Calculations on Hg substituting for Zn in Ag2ZnSiS4 (Pc) (1 in 4) with HSE06 (remark: doubtful: it includes the strain energy of another functional's geometry) yield a substitution energy E_sub of 1.5 eV. With r2SCAN+D3(BJ), we obtain for C substituting for N in Ba4N2FBr (R-3m) (1 in 8) a substitution energy E_sub of 3.6 eV.